Computed values

Calculations on an isolated S atom on suspended monolayer h-BN with one B monovacancy (atom at the site where it lands) with r2SCAN+rVV10 yield a distance from the midplane of the sheet of 1.08 Å, a Bader charge q on the S atom of 1.19 e, a local magnetic moment of S (PAW sphere) of 0.31 μ_B, a nearest-neighbor distance from guest S to sheet N of 1.67 Å, a displacement of the most displaced sheet atom of 0.83 Å and a net magnetic moment of 1 μ_B.
Calculations on Ca/1H-MoTe2 free-standing monolayer with one Te2 double vacancy, both Te atoms of a column removed (one Ca atom) (at the relaxed adatom position) with r2SCAN+rVV10 (remark: this method missed its lab check) yield a distance from the sheet's mid-plane of 2.63 Å.
Calculations on single Zr atom on freestanding 1T-TiS2 monolayer with two S vacancies at nearest sites on opposite faces (at its energetically most favourable site) with r2SCAN+rVV10 (remark: at its deepest site the atom has taken the place of one Ti, which it pushed off; a lower state that displaces an atom of the sheet isn't counted) yield a distance from the sheet's mid-plane of 0.04 Å, a Zr Bader charge of 1.96 e, a local magnetic moment on the Zr atom from Hirshfeld partitioning of 0.03 μ_B, a total spin magnetic moment of 2 μ_B, a nearest-neighbour Zr–S distance of 2.36 Å and a nearest-neighbour Zr–Ti distance of 3.03 Å.
Calculations on one Sc atom on defect-free freestanding single-layer 1T-HfSe2 (saddle-point geometry for through-sheet diffusion) with r2SCAN+rVV10 yield a distance from the sheet's mid-plane of 0.74 Å, a Sc Bader charge of 1.52 e, a nearest-neighbour Sc–Se distance of 2.53 Å, a nearest-neighbour Sc–Hf distance of 2.84 Å and a distortion energy of the sheet of 4.11 eV.
Calculations on one F atom on free-standing graphene with a single C vacancy whose 3 rim atoms are replaced by N (in its deepest site) with r2SCAN+rVV10 yield a distance from the midplane of the sheet of 1.72 Å, a Bader charge q on the F atom of -0.60 e, a local magnetic moment of F (PAW sphere) of 0.00 μ_B, a nearest-neighbor distance from guest F to sheet C of 1.47 Å, a displacement of the most displaced sheet atom of 0.58 Å and a net magnetic moment of 0.00 μ_B.
Calculations on single-atom Ru on a suspended graphene monolayer with a 21.8° misorientation tilt grain boundary built from pentagons and heptagons (at its energetically most favourable site) with r2SCAN+rVV10 yield a distance from the sheet's mid-plane of 1.73 Å, a Ru Bader charge of 0.50 e, a local magnetic moment on the Ru atom from Hirshfeld partitioning of 1.73 μ_B, a total spin magnetic moment of 2 μ_B and a nearest-neighbour Ru–C distance of 2.14 Å.
Calculations on single V atom on freestanding 1T-ZrS2 monolayer with two S vacancies at nearest sites on opposite faces (at the relaxed adatom position) with r2SCAN+rVV10 (remark: this method missed its lab check) yield a distance from the sheet's mid-plane of 2.24 Å.
Calculations on single Y atom on freestanding 1T-PtS2 monolayer with two S vacancies at nearest sites on opposite faces (at its energetically most favourable site) with r2SCAN+rVV10 (remark: a lower state that displaces an atom of the sheet isn't counted) yield a distance from the sheet's mid-plane of 1.68 Å, an Y Bader charge of 1.93 e, a local magnetic moment on the Y atom from Hirshfeld partitioning of 0.00 μ_B, a total spin magnetic moment of 1 μ_B, a nearest-neighbour Y–Pt distance of 2.53 Å and a nearest-neighbour Y–S distance of 2.64 Å.
Calculations on single Si atom on free-standing 1H-WSe2 (monolayer), two Se vacancies, one per face, at the shortest possible distance (atom at the site where it lands) with r2SCAN+rVV10 (remark: bonds of the sheet break open) yield a distance from the midplane of the sheet of 1.23 Å, a Bader charge q on the Si atom of 0.32 e, a local magnetic moment of Si (PAW sphere) of 0.00 μ_B, a nearest-neighbor distance from guest Si to sheet W of 2.34 Å, a displacement of the most displaced sheet atom of 0.41 Å and a net magnetic moment of 0.00 μ_B.
Calculations on single Sr atom on freestanding 1T-PtSe2 monolayer with two Se vacancies at nearest sites on opposite faces (saddle-point geometry for through-sheet diffusion) with r2SCAN+rVV10 yield a distance from the sheet's mid-plane of 1.29 Å, a Sr Bader charge of 1.51 e, a local magnetic moment on the Sr atom from Hirshfeld partitioning of 0.01 μ_B, a total spin magnetic moment of 0.0 μ_B, a nearest-neighbour Sr–Pt distance of 2.84 Å and a distortion energy of the sheet of 2.61 eV.
Calculations on single Mo atom on freestanding 1T-HfSe2 monolayer with two Se vacancies at nearest sites on opposite faces (at its energetically most favourable site) with r2SCAN+rVV10 yield a distance from the sheet's mid-plane of 1.55 Å, a Mo Bader charge of -0.46 e, a local magnetic moment on the Mo atom from Hirshfeld partitioning of 1.15 μ_B, a total spin magnetic moment of 2 μ_B, a nearest-neighbour Mo–Se distance of 2.53 Å and a nearest-neighbour Mo–Hf distance of 2.65 Å.
Calculations on one He atom on free-standing monolayer h-BN with a divacancy (in its physisorption well) with r2SCAN+rVV10 yield a distance from the midplane of the sheet of 2.99 Å, a lateral dist. to defect center of 0.22 Å, a Bader charge q on the He atom of 0.00 e, a nearest-neighbor distance from guest He to sheet N of 3.38 Å, a nearest-neighbor distance from guest He to sheet B of 3.58 Å and a displacement of the most displaced sheet atom of 0.02 Å.
With r2SCAN+rVV10, we obtain for one Nb adatom on unsupported graphene with a divacancy whose 4 edge carbons are replaced in alternation by N and O (saddle-point geometry for through-sheet diffusion) a distance from the sheet's mid-plane of 0.46 Å, a Nb Bader charge of 1.83 e, a nearest-neighbour Nb–O distance of 1.84 Å, a nearest-neighbour Nb–N distance of 2.07 Å, a nearest-neighbour Nb–C distance of 2.25 Å and a distortion energy of the sheet of 5.47 eV.